DFT results

an M-phase (P21/c) ZrO2 (001) film with 6 layers of metal ions and vacuum on both sides (2×1 cell, bare, doped with 1 Ge for Zr per 54 Å² cell, dopants in the outermost cation layer) was studied in one-shot HSE06 on r2SCAN+rVV10 orbitals and geometries (remark: not checked against measurements), where its solution energy (taking up rutile GeO2 and giving off monoclinic ZrO2) equals -0.709 eV per Ge.